Simulation summary

With N12, we obtain for CuPtTi (P4/nmm) an electronic density of states near the Fermi level (within about 0.2 eV) of 0.440 states/eV per atom.
Calculations on SnNiBaSb (Cmcm) with DFT-PBEsol yield an electronic density of states near the Fermi level (within about 0.2 eV) of 0.495 states/eV per atom, a shear modulus (VRH average) of 30.11 GPa, a Hill Young's modulus EH of 77.53 GPa, a νH of 0.287, a longitudinal wave velocity of the polycrystalline aggregate of 3.756 km/s and a transverse wave speed cT in a polycrystalline solid of 2.052 km/s.